Simulation summary

Compound & Symmetry & Case & Method & Remark & Result \\
\hline
trigonal TaFeTe$_{2}$ & No. 156 & isolated sheet, 1 layer & HSE06+D3(BJ) & doubtful: it includes the strain energy of another functional's geometry & E$_{f}$ 0.05 eV atom⁻¹ \\
monoclinic In$_{3}$Ga$_{2}$As$_{4}$Sb & No. 8 & (010) surface, 6.4 Å film & DFT-PBEsol & - & electron affinity χ 4.64 eV \\
tetragonal Mg$_{2}$CdZnO$_{4}$ & No. 115 & neutral cadmium antisite on the zinc site (Cd$_\text{Zn}$), 32-atom cell & DFT-HSE06 & - & mean outward NN displacement Δr around the defect 0.163 Å; maximum atomic displacement in the host lattice 0.167 Å \\
tetragonal LaRhSn$_{5}$ & No. 123 & neutral rhodium antisite on the lanthanum site (Rh$_\text{La}$), 28-atom cell, from the pure elements & PET-MAD-S 1.6 (machine-learned potential) & - & formation energy E$_{f}$ 2.41 eV \\
triclinic MnBi$_{2}$S$_{4}$ & No. 2 & aluminum atom occupying a manganese lattice site (Al$_\text{Mn}$) (site 2 of 2), 1 in 4 & Hartree-Fock & not the ground state & net spin magnetisation per cell 14 μ_B; maximum local spin moment 4.720 μ_B \\
tetragonal strontium hafnium oxide & - & bismuth atom occupying a hafnium lattice site (Bi$_\text{Hf}$), 1 in 8 & DFT-r2SCAN & doubtful: the moment doesn't fit the electron count, so bands are partly filled on this k-mesh & net spin magnetisation per cell 0.778 μ_B; maximum local spin moment 0.142 μ_B \\
rhombohedral Fe$_{4}$CoGe$_{2}$ & No. 166 & gold atom occupying an iron lattice site (Au$_\text{Fe}$) (next to 3 Co, 7 Fe and 4 Ge), 1 in 16 & DFT-PBEsol & - & energy of substitution 1.44 eV \\
orthorhombic Ni$_{5}$In & No. 65 & (100) surface, 3.6 Å film & DFT (LDA) & - & calculated band-gap energy 0.00 eV \\